Q: What does rev-vdW-DF2 give for the band of the torsion of OH bonded to Ga (one mode per cell) at the reacting site after the step O-H* + AlMe3 → O-AlMe2* + CH4 on amorphous InGaZnO4 slab bearing 6.9 OH per square nanometer of surface (1.2 nm² cell) (remark: not checked against measurements; one small patch, and a learned potential made the glass; the product may have lower forms)?
A: The absolute IR intensity A per cell (E-field perpendicular to the surface) is 9.2 km/mol.

Q: What does r²SCAN+rVV10 give for the band of the antisymmetric C-H stretch of CH2 bonded to C and three Mo (one mode per cell) at the reacting site before the step Et* + H* → C2H6 (earlier: C2H6 dissociates at a bond to H) on Mo(110) (clean) (1.1 nm² cell) (remark: such values missed their lab check in r2SCAN+rVV10)?
A: The harmonic vibrational frequency is 2687 1/cm and the harmonic vibrational frequency upon H-to-D isotopic substitution is 1987 1/cm.

Q: What does PW6B95-D3(BJ)//ωB97X-D3(BJ) give for gaseous Rh(OH)2F4 (remark: the doublet is spin-contaminated, so the true gap may be twice this)?
A: The relative energy of the doublet state with respect to the quartet is 18.5 kJ/mol.

Q: What does PBE0-D3(BJ) on r²SCAN+rVV10 geometries give for the reaction Ta-N + NH3 → Ta-NH2 + H-N of one molecule with one Ta-N bond in Ta3N5 (amorphous) (at one 1.97 Å bond picked for a low transition state, with the attacked Ta bonded to 5 N, and the leaving N to 3 Ta at angles of 100° and 135° to the bond) (remark: a learned potential made the glass; the attacked bond doesn't fully break)?
A: The calculated transition-state band gap at Γ is 2.70 eV and the calculated E_g(Γ) of the product cell is 2.70 eV.

Task: estimate the r²SCAN+rVV10 result for SiH2Cl2 adsorbed on hydroxylated α-Al2O3(0001), with 5.1 terminal OH and 5.1 bridging OH per nm² (coverage 0.73 per nm², intact) (remark: not checked against measurements; at best metastable, as a reacted form is lower in r2SCAN+rVV10).
Answer: adsorption energy E_ads (negative = exothermic) -0.61 eV

Q: What does r²SCAN+rVV10 give for Zn/Si co-doped rocksalt Al0.67Sc0.33N with 8.33% Zn and 8.33% Si on the cation sites (stress-free, one quasi-random Al24Sc16Si4Zn4N48 cell)?
A: The unit-cell volume per cation site is 18.84 Å^3.

Task: estimate the r²SCAN+rVV10 result for a top Hf atom (originally bonded to 6 F) carrying 3 C2H5 (the surface has 3 F fewer) on HfF4(-111) facet (1.78 nm² cell).
Answer: Bader charge of the Hf atom 2.40 e, total Bader charge of the ligands -1.51 e, distance the Hf atom is displaced outwards 0.26 Å, shortest bond length between the Hf atom and the surface 2.21 Å and residual coordination number of the Hf atom to the surface 4

Task: estimate the r²SCAN result for F on O's site in amorphous In-Zn oxide (In:Zn = 1:5) (at an O site originally bonded to Zn at 1.96 Å, Zn at 1.99 Å, Zn at 2.01 Å, Zn at 2.09 Å) (remark: a learned potential made the glass; not checked against measurements; one site in one model; includes a lasting rearrangement of the glass).
Answer: Fermi level, counted upwards from the conduction band minimum, at which the ion takes two electrons and parts into a neutral O vacancy and a distant ion (charge +1) 1.15 eV

Q: What does TASK give for an O-vacancy defect close to the Al2O3-on-In0.5Ga0.5As(001) interface (In0.5Ga0.5As termination: As) (1.8 Å into the amorphous Al2O3 from interface 1, the upper As-terminated (001) face of In0.5Ga0.5As against Al2O3, at a site bonded to 4 Al) (remark: one site in one model; the same calculation in HSE06 missed its lab check)?
A: The effective Hubbard correlation energy U of the defect at charge -1 is -0.09 eV.

Q: What does one-shot HSE06 on r²SCAN+rVV10 orbitals and geometries give for a free-standing (-111) slab of monoclinic (P21/c) ZrO2 with 6 cation layers (bare, doped with 1 Nb for Zr and 1 N for O per 44 Å² cell, dopants in the outermost cation layer) (remark: not checked against measurements)?
A: The energy of solution of Nb from monoclinic NbON, releasing monoclinic ZrO2 is 0.084 eV per Nb.

Q: What does r²SCAN+rVV10 give for Si(OEt)4 adsorbed on bare Al(111) (coverage 0.91 per nm², intact) (remark: this method missed its lab check)?
A: The adsorption energy E_ads (negative = exothermic) is -0.90 eV.

Task: estimate the GGA-PBEsol result for tetragonal copper dialuminide (No. 140) (C16 structure, in tension along [110], other stresses relaxed).
Answer: true tensile stress at 1% strain 1.67 GPa and true tensile stress at 2.5% strain 3.98 GPa

Q: What does PBE0-D3(BJ)//ωB97X-D3(BJ) give for the gas-phase dissociative electron attachment e⁻ + WCl5(NHtBu) → WCl5⁻ + NHtBu (remark: not checked against measurements)?
A: The thermochemical threshold E_th(0 K) is -1.14 eV.

Q: What does transition-state theory on RPBE//r²SCAN+rVV10 give for the reaction H(g) + SiH2Cl* → SiH2* + HCl(g) (abstraction by a radical) at a surface C atom on diamond (110) face with all other surface sites capped by H atoms (a neighbouring C bears H, 1.07 nm² cell) (remark: r2SCAN+rVV10 missed its lab check on barriers)?
A: The base-10 logarithm of the per-site rate (s⁻¹, per free site) of barrier crossing from the gas at 1 Torr and 700 °C is 3.9, the base-10 logarithm of the per-site rate (s⁻¹, per free site) of barrier crossing from the gas at 1 Torr and 900 °C is 4.2 and the base-10 logarithm of the per-site rate (s⁻¹, per free site) of barrier crossing from the gas at 1 Torr and 1100 °C is 4.4.

Task: estimate the r²SCAN on r²SCAN+rVV10 geometries result for a Cl atom (bonded to 2 Al of the surface) of reacted Si2Cl6 (split into Cl4Si2 (on Al and N) and 2 × Cl (on Al)) on clean AlN(10-10) (coverage 1.08 per nm²) (remark: other products may be lower).
Answer: Bader effective charge of chlorine in the ground state -0.81 e, Bader charge of Cl with the core hole (hole charge included) -0.08 e and Bader electrons gained by the adsorbate upon core-hole creation (overestimates the charge transfer) 0.18

Q: What does PBEsol ΔSCF on r²SCAN+rVV10 geometries give for a C atom (in C2H5; bonded to 3 H and C, and to Ta of the surface) of reacted GaEt3 (split into C2H5Ga (on Ta), C2H5 (on Ta), C2H4 (on Ta) and H (on Ta)) on Ta(110) (clean surface) (coverage 0.81 per nm²) (remark: its lab check passed, but had no case like this; other products may be lower)?
A: The E_B(C 1s) (E_F = 0, calibrated to one experimental line) is 285.22 eV.

Q: What does LAK on r²SCAN geometries give for a Zn atom (bonded to 4 O; 3.42 Å from the defect) at an O vacancy holding two H (charge 0; as two H on metals; the missing O was bonded to 3 In; nearest metals In at 1.9 Å, In at 2.3 Å, In at 2.4 Å, Zn at 3.2 Å and Zn at 3.3 Å) in indium zinc oxide (amorphous, 1 In per 1 Zn) (remark: such values missed their lab check; a learned potential made the glass; includes a lasting rearrangement of the glass)?
A: The ⁶⁷Zn quadrupole coupling constant (C_Q) is 13.9 MHz.

Q: What does r²SCAN+rVV10//rev-vdW-DF2 give for the reaction Al(C2H5)2(acac)* → Al(C2H5)(acac)* + C2H5* on Al-terminated NiAl(100) (acac: acetylacetonate) (remark: the same calculation in rev-vdW-DF2 missed its lab check)?
A: The barrier height from the adsorbed reactant to the transition state is 0.26 eV and the apparent activation energy relative to the gas-phase reactant is -3.31 eV.

Q: What does PBEsol ΔSCF on r²SCAN geometries give for As on Te's site next to a vacancy of Te in zinc-blende CdTe (F-43m) (charge +1, atom: Te with 4 Cd at 2.76 to 2.88 Å, 4.7 Å from the defect) (remark: such values missed their lab check, which had only other elements)?
A: The binding-energy shift of the Te 3d photoemission peak from its position in the defect-free material is 0.38 eV.

Q: What does r²SCAN with semicore states give for a Zn atom (bonded to 4 O at 1.95 to 2.16 Å) in indium zinc oxide (amorphous, 1 In per 3 Zn) (defect-free, quenched sample 5) (remark: such values missed their lab check; a learned potential made the glass)?
A: The ⁶⁷Zn quadrupole coupling constant (C_Q) is 27.1 MHz.

Q: What does r²SCAN+rVV10 give for the reaction Ga(CH3)3(g) → Ga(CH3)2* + CH3* (dissociative adsorption) at the two atoms of one dimer (bare As and bare As) on adsorbate-free c(4×4)β AlAs(001) (the dimer is the middle one of its block, 1.28 nm² cell)?
A: The Ga–As distance for the bond formed in the reaction, in the product is 2.49 Å and the C–As distance for the bond formed in the reaction, in the product is 1.96 Å.

Q: What does LAK on r²SCAN geometries give for an In atom (bonded to 5 O; to 4 O without the defect; 3.81 Å from the defect) at an O vacancy (charge +2; the missing O was bonded to 4 In; nearest metals In at 1.8 Å, In at 2.4 Å, In at 2.9 Å, In at 3.0 Å and Zn at 3.2 Å) in indium zinc oxide (amorphous, 5 In per 1 Zn) (remark: such values missed their lab check, which had only other elements; a learned potential made the glass)?
A: The ¹¹⁵In NQCC (C_Q) is 234 MHz.

Q: What does r²SCAN-D4//ωB97X-D3(BJ) give for the gas-phase ion-pair formation e⁻ + Pt(CO)2(NCMe) → Pt(CO)(NCMe)⁻ (rearranged) + CO⁺ + e⁻ (NCMe: acetonitrile) (remark: not checked against measurements)?
A: The thermochemical threshold E_th(0 K) is 14.05 eV.

Task: estimate the HSE result for a substitutional niobium impurity at the silicon site in beta-trisilicon tetranitride (No. 176) (charge -1, spin 1, about Cs symmetry, nucleus: Si with 4 N at 1.69 to 1.75 Å, 3.34 Å from the atom with the most spin, mean of 2 alike) (remark: the isotropic part lacks core polarization).
Answer: smallest-magnitude principal value of the ²⁹Si hyperfine tensor -17.9 MHz, intermediate-magnitude principal value of the ²⁹Si hyperfine tensor -18.2 MHz and ²⁹Si A-tensor eigenvalue of greatest magnitude -20.5 MHz